DFT results

When CaGe₂B₆ [R3m] is calculated with DFT (r2SCAN), the volume is 13.4 Å³ per atom.
We ran DFT (r2SCAN) on HfTaB₂N [R3m] and found that its formation energy is -1.12 eV per atom.